| compound | case | method | remark | peak total electron-impact ionization cross section [Å²] | electron energy at the peak of the ionization cross section [eV] |
|---|---|---|---|---|---|
| gaseous Ru(C6H6)(C4H6) | name: (benzene)(butadiene)ruthenium | binary-encounter-Bethe (BEB) theory on Hartree-Fock orbitals with an ωB97M-V threshold | not checked against measurements; Hartree-Fock's electronic state may differ from DFT's | 28.5 | 74 |
| gaseous GeH3(SMe) | name: (methanethiolato)germane | binary-encounter-Bethe (BEB) theory on Hartree-Fock orbitals with an ωB97M-V threshold | not checked against measurements | 11.2 | 63 |